Simulation summary

formula	case	method	remark	bond dissociation energy at 0 K [eV]
dissociation of CHBrI2 into CBrI2 and H in the gas phase	-	B2GP-PLYP-D3(BJ)//ωB97X-D3(BJ)	not checked against measurements	3.82
the gas-phase dissociation PH2Me → PH2 + CH3	-	CCSD(T)//ωB97X-D3(BJ)	not checked against measurements	2.98
gas-phase dissociation RhMeCl → RhCl + CH3	-	B2GP-PLYP-D3(BJ)//ωB97X-D3(BJ)	not checked against measurements	2.14
dissociation of IrCl2Br into IrCl2 and Br in the gas phase	-	ωB97M-V//ωB97X-D3(BJ)	not checked against measurements	1.81
the gas-phase dissociation SrBr2 → SrBr + Br	-	ωB97M-V//ωB97X-D3(BJ)	not checked against measurements	4.33
gas-phase dissociation iPrNH2 → NHiPr + H	parent molecule: isopropylamine	CCSD(T)//ωB97X-D3(BJ)	not checked against measurements	4.26
gas-phase dissociation BMe2(NEtMe) → BMe2 + NEtMe	-	r²SCAN-D4//ωB97X-D3(BJ)	not checked against measurements	4.85
reaction CH2FCHF2(g) → CHF2(g) + CH2F(g)	parent molecule: 1,1,2-trifluoroethane	CCSD(T)//ωB97X-D3(BJ)	not checked against measurements	4.01
gas-phase dissociation Mo(cod)(CO) → Mo(CO) + cod	cod: 1,5-cyclooctadiene	B2GP-PLYP-D3(BJ)//ωB97X-D3(BJ)	not checked against measurements	3.40
the gas-phase dissociation HfF2(NMe2) → HfF2 + NMe2	-	r²SCAN-D4//ωB97X-D3(BJ)	not checked against measurements; the spin-orbit correction may lower a closed shell slightly too much	4.04
gas-phase dissociation RuCpH(CO)2 → RuH(CO)2 + Cp	-	r²SCAN-D4//ωB97X-D3(BJ)	not checked against measurements	4.49
dissociation of SnH2(OH2) into SnH(OH2) and H in the gas phase	-	r²SCAN-D4//ωB97X-D3(BJ)	not checked against measurements	2.68